With r2SCAN meta-GGA, we obtain for SmH3 in P-3c1 (remark: has imaginary modes; without LO-TO splitting) a highest zone-center phonon of 1333 cm⁻¹.
With r2SCAN meta-GGA, we obtain for PdMg2La in Cmcm (remark: without LO-TO splitting) a highest zone-center phonon of 246 cm⁻¹.
With r2SCAN meta-GGA, we obtain for IrBiSr2O6 in P21/c (remark: has imaginary modes; without LO-TO splitting) a highest zone-center phonon of 645 cm⁻¹.
Calculations on Bi2Se2S in R-3m with r2SCAN+rVV10 (remark: without LO-TO splitting) yield a highest zone-center phonon of 224 cm⁻¹.
Calculations on NiPt3O6 in Cmmm with r2SCAN+U (remark: has imaginary modes; without LO-TO splitting) yield a highest zone-center phonon of 751 cm⁻¹.
Calculations on Sc6SbO12 in R-3 with r2SCAN meta-GGA (remark: without LO-TO splitting) yield a highest zone-center phonon of 730 cm⁻¹.
With r2SCAN+rVV10, we obtain for Cs6K3GaSb4 in P63/mmc (remark: without LO-TO splitting) a highest zone-center phonon of 196 cm⁻¹.
Calculations on Lu2Ge2O7 in C2/m with r2SCAN meta-GGA (remark: without LO-TO splitting) yield a highest zone-center phonon of 986 cm⁻¹.
Calculations on CuCdCl4·4H2O in P-1 with r2SCAN+rVV10 (remark: without LO-TO splitting) yield a highest zone-center phonon of 3658 cm⁻¹.
Calculations on La2Ga4O9 in Pbam with r2SCAN meta-GGA (remark: has imaginary modes; without LO-TO splitting) yield a highest zone-center phonon of 894 cm⁻¹.
Calculations on Sc4Y2S9 in P-3c1 with r2SCAN meta-GGA (remark: without LO-TO splitting) yield a highest zone-center phonon of 391 cm⁻¹.
With r2SCAN+U, we obtain for CsFeHPO4F2 in C2221 (remark: without LO-TO splitting) a highest zone-center phonon of 3087 cm⁻¹.
Calculations on Tl2Ni3Se4 in Fmmm with r2SCAN meta-GGA (remark: without LO-TO splitting) yield a highest zone-center phonon of 298 cm⁻¹.
With r2SCAN+U, we obtain for La2TiVO6 in P21/c (remark: without LO-TO splitting) a highest zone-center phonon of 652 cm⁻¹.
With r2SCAN+rVV10, we obtain for GeO in Pmn21 (remark: without LO-TO splitting) a highest zone-center phonon of 617 cm⁻¹.
Calculations on CaCu2GaF8 in C2/m with r2SCAN meta-GGA (remark: has imaginary modes; without LO-TO splitting) yield a highest zone-center phonon of 546 cm⁻¹.
With r2SCAN+U, we obtain for MoSrSbO6 in P-31c (remark: without LO-TO splitting) a highest zone-center phonon of 694 cm⁻¹.
Calculations on Ca4Ru6O19 in I23 with r2SCAN meta-GGA (remark: without LO-TO splitting) yield a highest zone-center phonon of 720 cm⁻¹.
Calculations on Zn2(O2)(SeO4)2 in P21/c with r2SCAN meta-GGA (remark: without LO-TO splitting) yield a highest zone-center phonon of 1609 cm⁻¹.
With r2SCAN+rVV10, we obtain for InSbSe in Cm (remark: without LO-TO splitting) a highest zone-center phonon of 214 cm⁻¹.
Calculations on Sn2BaO3 in Imma with r2SCAN meta-GGA (remark: has imaginary modes; without LO-TO splitting) yield a highest zone-center phonon of 604 cm⁻¹.
Calculations on SnCaTeO6 in P312 with r2SCAN meta-GGA (remark: without LO-TO splitting) yield a highest zone-center phonon of 686 cm⁻¹.
With r2SCAN meta-GGA, we obtain for cubic CaSiO3 perovskite in Pm-3m (remark: has imaginary modes; without LO-TO splitting) a highest zone-center phonon of 739 cm⁻¹.
Calculations on In2Zn3BaO7 in P63mc with r2SCAN meta-GGA (remark: has imaginary modes; without LO-TO splitting) yield a highest zone-center phonon of 646 cm⁻¹.
With r2SCAN meta-GGA, we obtain for CdCu2O4 in I41/amd (remark: without LO-TO splitting) a highest zone-center phonon of 671 cm⁻¹.
Calculations on TiCaO3 in P21/c with r2SCAN meta-GGA (remark: without LO-TO splitting) yield a highest zone-center phonon of 819 cm⁻¹.
With r2SCAN meta-GGA, we obtain for LuNaP2S6 in P-1 (remark: without LO-TO splitting) a highest zone-center phonon of 624 cm⁻¹.
With r2SCAN+rVV10, we obtain for W2Ta2O11 in R-3m (remark: has imaginary modes; without LO-TO splitting) a highest zone-center phonon of 1078 cm⁻¹.
Calculations on Sr2InSbO6 in P21/c with r2SCAN meta-GGA (remark: without LO-TO splitting) yield a highest zone-center phonon of 740 cm⁻¹.
Calculations on alpha-AgMgSb with r2SCAN meta-GGA (remark: without LO-TO splitting) yield a highest zone-center phonon of 246 cm⁻¹.
With r2SCAN+U, we obtain for V2NiO6 in P-1 (remark: without LO-TO splitting) a highest zone-center phonon of 1004 cm⁻¹.
Calculations on ScNH3Br3 in P-1 with r2SCAN+rVV10 (remark: without LO-TO splitting) yield a highest zone-center phonon of 3492 cm⁻¹.